Calculated properties

DFT (r2SCAN) predicts that the CaAl2P2 (10-11) surface [P63/mmc] has a surface energy of 1.03 J/m². hybrid DFT (HSE06) predicts that La3ScO6 [R-3] has a highest vibration at Γ, without the longitudinal shift, in HSE06 of 572 cm⁻¹, a strength of the strongest infrared line in HSE06 of 2533 km/mol per formula unit, a strength per volume of all the infrared lines in HSE06 of 58.56 km/mol per Å³, a share of the strongest infrared line in the strength of all, in HSE06 of 26 % and a frequency of the strongest infrared line in HSE06 of 254 cm⁻¹. DFT (r2SCAN) gives the Ni5B3 (213) surface [I4/mcm] (no spin) a surface energy of 2.24 J/m². DFT (r2SCAN) gives Ba8Ga8O19 [C2/m] a net moment of 0.00 μB per atom. DFT (r2SCAN) gives Y3InO6 [Pnnm] an energy of formation of -3.29 eV per atom. harmonic phonons in HSE06 (as a correction to r2SCAN's) predicts that Li8PbO6 [R-3] has a mean phonon frequency by HSE06 of 389 cm⁻¹, a zero-point energy by HSE06 of 72.3 meV per atom, a lowest phonon among the waves that double the cell (negative if imaginary) by HSE06 of 81 cm⁻¹, a top of the phonon spectrum by HSE06 of 731 cm⁻¹, a root-mean-square displacement of Li along one axis at 0 K by HSE06 of 0.083 Å and a mean force constant of Li by HSE06 of 83 N/m. DFT (r2SCAN) gives NaNbO3 [Pnma] a density of 4.65 g/cm³, an energy above competing phases of 7 meV/atom and a cohesive energy of 5.94 eV/atom. Measurements on NaNbO3 (lueshite, Pbcm) find a density of 4.575 g/cm³ (X-ray density). r2SCAN, from the elastic constants gives CuGa2AsS2 [I-4m2] a longitudinal sound speed of a polycrystal of 5.32 km/s, a shear sound speed of a polycrystal of 2.94 km/s and a Debye temperature from the elastic constants of 355 K.